NiSi (space group Pnma), As–N complex, with As substituting for Si and N sitting off-center in the Ni vacancy,, MnP structure, 96-atom host supercell, relaxed distance 4.15 Å, ideal site distance 3.48 Å, no common host neighbors, N with 3 Si and 1 Ni neighbors
functional: r2SCAN
closest N-Si contact: 1.80 Å
N off-site displacement: 1.03 Å